DFT results

crystal, space group, case, theory, remark, result
BaIr4Si4, #87, "(001) face, 4.1 Å slab", r2SCAN meta-GGA, -, mean distance to the nearest neighbour 2.370 Å; distance between the film's outermost nuclei 2.290 Å; shortest distance between two atoms 2.236 Å
Mg3CdZn3O7, #8, "neutral vacancy on the O sublattice (VO) (site 1 of 7), 28-site supercell, all Δμ = 0 relative to the elemental phases", DFT-LDA, doubtful: it includes the strain energy of another functional's geometry, formation energy 4.43 eV
Ti5Mo2C7, #166, "substitutional Si on the C site (SiC) (site 4 of 4), doped with 14.3% silicon", DFT-LDA, -, density of states within about 0.4 eV of the Fermi level 0.418 states/eV per atom
CoNi4Pd, #123, -, HSE06 hybrid DFT, -, density of states within about 0.4 eV of the Fermi level 0.370 states/eV per atom; spin polarisation near the Fermi level -38.26 %; largest spin moment on one atom 2.150 μB
GaAlS3, -, "neutral antisite Ga on the Al sublattice (GaAl) in a sheet, supercell of 20 atoms", HSE06 hybrid DFT, -, ionization energy 7.38 eV
BiIn3Sb2Te9, #8, "two-dimensional crystal, 2 layers thick", HSE12s, doubtful, electron affinity 4.97 eV
Y2Sc4InN7, #166, -, r2SCAN meta-GGA, -, lattice constant a 3.290 Å; lattice constant c 55.88 Å
barite-type TlO4Cl, -, "(100) face, 9.3 Å slab", HSE06 hybrid DFT, -, mean distance to the nearest neighbour 1.683 Å; distance between the film's outermost nuclei 9.099 Å; shortest distance between two atoms 1.430 Å
NaPdTl2F6, #139, -, BEEF-vdW, -, density of states within about 0.2 eV of the Fermi level 0.507 states/eV per atom
NbSe2Br2, #12, "two-dimensional crystal, 2 layers thick", HISS+SOC, -, ionization energy 6.16 eV
Sc2Ti2Ge2N, I4/mmm, "(100) surface, 10.0 Å film", HSE06 hybrid DFT, doubtful: it includes the strain energy of another functional's geometry, surface energy 1.69 J/m2
Zr2Au2In, #136, -, r2SCAN meta-GGA, -, formation energy -0.62 eV/atom
PtNi2Cu3, R-3m, "(0001) surface, 6.3 Å film", EAM (force field), -, surface energy 2.05 J/m2
Y3Pd3Si2Ge, #189, -, PET-OMat-S (machine-learned potential), -, elastic constant C44 62.19 GPa; highest zone-centre vibration of the computed cell 304.4 cm⁻¹; Poisson's ratio (Hill average) 0.300; longitudinal speed of sound in a polycrystal 4.899 km/s; transverse speed of sound in a polycrystal 2.620 km/s; elastic Debye temperature 326.3 K
CdHg2STe2, Imm2, "Ga substituting for Hg (next to 4 Te), 1 in 10", optB88-vdW, doubtful: it includes the strain energy of another functional's geometry, substitution energy -0.05 eV
Ni5Cu3In4, P3m1, -, DFT-LDA, -, density of states within about 0.4 eV of the Fermi level 0.558 states/eV per atom
Ba3SrPt3, #148, -, DFT-LDA, -, density of states within about 0.4 eV of the Fermi level 0.487 states/eV per atom
CsNaHgTe2, I-4m2, -, SCAN, -, hole mass (harmonic mean over directions) 0.257 m_e
alpha-NdB3O6, -, "(010) face, 8.0 Å slab", GGA-PBEsol, -, mean distance to the nearest neighbour 1.424 Å; distance between the film's outermost nuclei 11.44 Å; shortest distance between two atoms 1.241 Å
ZrNb3C2N2, #123, -, r2SCAN meta-GGA, -, formation energy -1.11 eV/atom
Hf2GeSiO8, #5, "neutral vacancy on the O sublattice (VO) (next to 1 Si), supercell of 24 atoms", GGA-PBEsol, doubtful: it relaxed to a cell whose proportions differ from the given one's by over 8%, computed widest gap near the Fermi level 2.438 eV; computed gap between filled and empty levels 2.438 eV
In5Al3As8, #8, "neutral vacancy on the In sublattice (VIn) (site 2 of 5), supercell of 32 atoms", r²SCAN+D3(BJ), -, net spin moment of the cell 0.958 μB; largest spin moment on one atom 0.376 μB
Ti3Ta2NbRu6, #107, -, HSE06 hybrid DFT, -, density of states within about 0.4 eV of the Fermi level 0.686 states/eV per atom
Pd4Al7Co, #71, closely spaced dopants, GGA-PBEsol, doubtful, interaction energy of the pair (negative for attraction) 0.101 eV
K2Cd2STe2, C2/m, "neutral Te interstitial, 28-atom cell, from the pure elements", GGA-PBEsol, -, formation energy 0.92 eV
CsMnTe2, #2, "neutral vacancy on the Te sublattice (VTe) (3-fold site), supercell of 32 atoms", GGA-PBEsol, "doubtful: the moment doesn't fit the electron count, so bands are partly filled on this k-mesh", computed gap between filled and empty levels 0.000 eV
Cr3CoTe8, #12, "two-dimensional crystal, 1 layer thick", r2SCAN meta-GGA, -, density of states within about 0.2 eV of the Fermi level 0.493 states/eV per atom; spin polarisation near the Fermi level 16.32 %; largest spin moment on one atom 3.006 μB
Zr2Ti2Se5Te3, P1, "neutral Ti vacancy, 36-atom cell, from the pure elements", PET-MAD-S 1.6 (machine-learned potential), doubtful: it includes the strain energy of another functional's geometry, formation energy 5.05 eV
Ga3Al3N5Sb, P3m1, "O substituting for N (site 1 of 5), 20% O", r²SCAN+rVV10, -, lattice constant a 3.168 Å; lattice constant c 17.84 Å; mean distance from the doped site to its 4 nearest neighbours 2.004 Å; change in volume per atom -3.886 %
PbF3, -, "slab model of the (001) surface, around 9 angstroms thick, outermost fluorine swapped out for bromine", HISS, -, computed smallest direct gap 3.929 eV
La4Ni3Pt3Mn2Si8, #5, -, r2SCAN meta-GGA, -, volume 17.4 Å³/atom
Sb4TeSe3Br4, #156, -, DFT-LDA, -, mean electron effective mass 0.54 m_e